Calculated properties

We ran r2SCAN+rVV10 on a sheet of TiPtSe2Te2 (Pm) (1 layer) (remark: doubtful) and found that its work function is 4.39 eV.
When a 2D slab of Mo2SSe3 (Cm, No. 8) (3-layer) is calculated with optB88-vdW (remark: doubtful), the electron affinity is 3.98 eV.
We ran PBEsol on Na2FeZnAs2 (P-4m2) (remark: not the ground state) and found that its density of states within about 0.4 eV of the Fermi level is 0.621 states/eV per atom, its spin polarisation near the Fermi level is -62.09 % and its largest spin moment on one atom is 2.607 μB.
We ran PBEsol on Ge4TeS3 (R3m, No. 160) and found that its elastic constant C44 is 26.43 GPa, its highest zone-centre vibration of the computed cell is 313.4 cm⁻¹, its Poisson's ratio (Hill average) is 0.249, its longitudinal speed of sound in a polycrystal is 3.658 km/s, its transverse speed of sound in a polycrystal is 2.116 km/s and its elastic Debye temperature is 247.1 K.
When the point defect Cu_Mg (site 1 of 3) in Zn2Mg5O7 (C2/m, No. 12) (x_Cu = 20%) is calculated with mBJ, the net spin moment of the cell is 1 μB and the largest spin moment on one atom is 0.796 μB.
We ran HSE06 on the AlScN2 (11-20) surface (P3m1, No. 156) (thickness t = 10.0 Å) and found that its ionization potential is 4.93 eV.
When the neutral point defect In_Al in AlInPSb (P3m1, No. 156) (36-site supercell, all Δμ = 0 relative to the elemental phases) is calculated with PBEsol (remark: doubtful), the defect formation energy is 0.43 eV.
We ran PBEsol on a neutral N vacancy (site 2 of 4) in YSc5N6 (P2/m) (24-atom cell) and found that its calculated widest gap near the Fermi level is 0.281 eV and its calculated gap between filled and empty levels is 0.000 eV.